DFT results

Task: estimate the r²SCAN-D4//ωB97X-D3(BJ) result for the gas-phase dissociation NHSiMe3 → SiMe3 + NH (parent molecule: trimethylsilylaminyl radical) (remark: not checked against measurements).
Answer: bond dissociation energy at 0 K 3.84 eV

Q: What does r²SCAN+rVV10 give for SrTiO₃ with the perovskite structure ((110) epilayer with +0.5% biaxial strain, sp. gr. P1, pseudocubic a ≤ b) (remark: this method missed its lab check; functionals disagree on how polar it is; the cell is polar, so this may be a frozen ferroelectric's response; its symmetry isn't settled; r2SCAN+rVV10 missed a lab check of how strain shifts anatase's soft mode; omits the quantum motion that keeps real SrTiO3 non-polar)?
A: The soft-mode frequency along the a axis is 63 cm⁻¹, the frequency of the soft mode polarized along b is 22 cm⁻¹, the frequency of the soft mode polarized along c is 22 cm⁻¹, the relative weight of the soft mode in the phonon part of the permittivity (E ∥ a) is 0.75, the b-axis soft-mode contribution normalized to the b-axis ionic dielectric constant is 0.27 and the relative contribution of the soft mode to the lattice dielectric constant along c is 0.28.

Task: estimate the harmonic transition-state theory on optB88-vdW//rev-vdW-DF2 result for HCOOH* → HCOO* + H* on Rh(111) precovered with 4.0 C/nm² (in-plane cell area 1.01 nm²) (remark: the same calculation in rev-vdW-DF2 missed its lab check on clean surfaces' barriers; any barrier to entering the layer is left out).
Answer: base-10 logarithm of the reaction probability per incident gas molecule at 300 °C, if not blocked by the layer -1.3

Q: What does one-shot HSE06 on r²SCAN+rVV10 orbitals and geometries give for a free-standing (-101) film of 8 cation layers cut from monoclinic (P21/c) ZrO2 (with 3 NH3 taken up on each face per 35 Å² cell) (remark: this method missed its lab check; some molecules are loosely bound and turn easily; sensitive to the arrangement of H; the k-mesh can miss a band edge)?
A: The ionization energy from the bulk VBM at the surface with the higher vacuum level is 5.60 eV and the E_vac − E_VBM(bulk) on the side with the lower vacuum level is 5.12 eV.

Q: What does r2SCAN give for a Ga atom (bonded to 4 O; 3.60 Å from the defect) at an O vacancy (charge +2; the missing O was bonded to 1 In, 1 Ga and 1 Zn; nearest metals In at 2.2 Å, Zn at 2.2 Å, Ga at 2.8 Å, Zn at 3.1 Å and In at 3.5 Å) in underdense amorphous InGaZnO₄ of density 5.24 g/cm³ (remark: such values missed their lab check; a learned potential made the glass; includes a lasting rearrangement of the glass)?
A: The ⁷¹Ga QCC (C_Q) is 11.2 MHz and the EFG asymmetry parameter η is 0.41.

Task: estimate the PBEsol result for orthorhombic Pca2_1 HfO₂ with Y and Gd on 6.25% and 6.25% of the cation sites and compensating V_O on 3.12% of the O sites (zero stress, single Hf₂₈Y₂Gd₂O₆₂ SQS, single domain, axis 1 ∥ long axis, axis 3 ∥ P (fluorite reference)) (remark: not checked against measurements).
Answer: elastic stiffness constant C11 333 GPa, elastic stiffness constant C22 366 GPa, elastic stiffness constant C33 370 GPa, elastic stiffness constant C23 130 GPa, elastic stiffness constant C13 114 GPa and elastic stiffness constant C12 144 GPa

Q: What does ωB97X-D3(BJ) give for the gas-phase abstraction SiBr4 + H → SiBr3 + HBr?
A: The first reactant's reacting Si–Br bond length is 2.18 Å, the Mayer bond order (MBO) of the reactive Si–Br bond in the first reactant is 1.26 and the Hirshfeld partial charge on the Si atom of the first reactant is 0.25 e.

Q: What does PBE0-D3(BJ)/SMD//B3LYP-D4 give for the aqueous cleavage of the Ti-N bond of Ti(OOH)(OH)2-NHTi(OH)3 (a cluster model of titanium nitride in peroxide) by water (3 extra explicit H2O, pure water, hydrolysis reaction) (remark: this method missed its lab check; includes the metal's uptake of water; the metal may hold too few waters; forms with a further bridge, which can be much lower, were left out)?
A: The Gibbs energy change ΔG for forming the prereaction complex from the separated reactants at 25 °C is -8.9 kJ/mol, the ΔG_TS vs. isolated reactants (Ti–O formation + Ti–N scission + H transfer, T = 25 °C) is 16.4 kJ/mol and the free energy of the product complex with respect to the isolated reactants at 25 °C is -77.8 kJ/mol.